formula	symmetry	system	functional	remark	summed spin population Σρ(Cl) [electrons]	summed spin population Σρ(La) [electrons]	summed spin population Σρ(O) [electrons]	summed spin population Σρ(Zr) [electrons]
monoclinic ZrO2	P21/c	Cl on O's site next to La on Zr's site, charge +1, spin 1/2, on the O site with 3 Zr at a mean 2.09 Å, about C1 symmetry	HSE	this charge is never the stable one	0.15	0.00	0.86	-0.01